DFT results

Zn2Na2O3 (space group P43212, No. 96); HSE06 hybrid DFT; magnetic moment per atom: 0.00 μ_B/atom
Al2GdSi2 (space group P-3m1, No. 164); r2SCAN meta-GGA (remark: the magnetic order is undecided); magnetic moment per atom: 1.44 μ_B/atom
Ta2Cd2O7 (space group Fd-3m, No. 227); r2SCAN+rVV10; magnetic moment per atom: 0.00 μ_B/atom
Cu3CoSi8P12 (space group P1, No. 1); r2SCAN meta-GGA; magnetic moment per atom: 0.00 μ_B/atom
Mn4Sr7O15 (space group P21/c, No. 14); r2SCAN+U+rVV10; magnetic moment per atom: 0.00 μ_B/atom
Ga2Mg2Se2S3 (space group P-3m1, No. 164); r2SCAN+rVV10; magnetic moment per atom: 0.00 μ_B/atom
V7NbIn24O56 (space group Fmm2, No. 42); r2SCAN meta-GGA; magnetic moment per atom: 0.00 μ_B/atom
Cs2GeTe3 (space group Cmc21, No. 36); r2SCAN+rVV10; magnetic moment per atom: 0.00 μ_B/atom
Mo3ThCdO12 (space group P63/m, No. 176); HSE06 hybrid DFT; magnetic moment per atom: 0.00 μ_B/atom
GaCd2CuSeS3 (space group Cm, No. 8); r2SCAN meta-GGA; magnetic moment per atom: 0.00 μ_B/atom
GeClF3 (space group Cmc21, No. 36); r2SCAN+rVV10; magnetic moment per atom: 0.00 μ_B/atom
InSbSe3 (space group Pnma, No. 62); r2SCAN+rVV10; magnetic moment per atom: 0.00 μ_B/atom
SnS2 (space group Fd-3m, No. 227); r2SCAN+rVV10; magnetic moment per atom: 0.00 μ_B/atom
Al2MgGe2 (space group P-3m1, No. 164); r2SCAN meta-GGA; magnetic moment per atom: 0.00 μ_B/atom
K2NiF4-type ZrBa2O4; r2SCAN0; magnetic moment per atom: 0.00 μ_B/atom
IrIn7Sc8F48 (space group R-3, No. 148); r2SCAN meta-GGA; magnetic moment per atom: 0.00 μ_B/atom
Al2Cu4Ti3 (space group Cmcm, No. 63); r2SCAN meta-GGA; magnetic moment per atom: 0.47 μ_B/atom
Li2TeS3 (space group P21/c, No. 14); r2SCAN meta-GGA; magnetic moment per atom: 0.00 μ_B/atom
Y3Cu4W8O28(AsO4) (space group C2); HSEsol; magnetic moment per atom: 0.00 μ_B/atom
La2AlTe (space group Cmcm); r2SCAN meta-GGA (remark: the magnetic order is undecided); magnetic moment per atom: 0.06 μ_B/atom
1T-NiTe2; r2SCAN+rVV10; magnetic moment per atom: 0.00 μ_B/atom
HgCd3Te4 (space group I-42m); HSE06+D3; magnetic moment per atom: 0.00 μ_B/atom
MgSb4Se7 (space group P-3m1, No. 164); r2SCAN+rVV10; magnetic moment per atom: 0.00 μ_B/atom
GaPd6Se2 (space group I4mm, No. 107); r2SCAN meta-GGA; magnetic moment per atom: 0.00 μ_B/atom
Rh12Ca2Sb7 (space group P-6, No. 174); r2SCAN meta-GGA; magnetic moment per atom: 0.00 μ_B/atom
Zr2YN3 (space group P-3m1, No. 164); DFT-LDA; magnetic moment per atom: 0.00 μ_B/atom
Ru5W (space group P-62m, No. 189); r2SCAN meta-GGA; magnetic moment per atom: 0.00 μ_B/atom
Ag9Mg2Ba (space group I41/amd, No. 141); r2SCAN meta-GGA; magnetic moment per atom: 0.00 μ_B/atom
In5Se8 (space group F-43m); r2SCAN+rVV10 (remark: the magnetic order is undecided); magnetic moment per atom: 0.04 μ_B/atom
Zr8Ge7RuO32 (space group C2); r2SCAN meta-GGA; magnetic moment per atom: 0.00 μ_B/atom
Sn5Se7 (space group P21/m, No. 11); r2SCAN meta-GGA; magnetic moment per atom: 0.00 μ_B/atom
ZnCu2SiTe2S2 (space group C2, No. 5); r2SCAN+rVV10; magnetic moment per atom: 0.00 μ_B/atom